Sc5In2N7 in I4/mmm by LDA (remark: doubtful: it includes the strain energy of another functional's geometry) => formation energy -1.66 eV per atom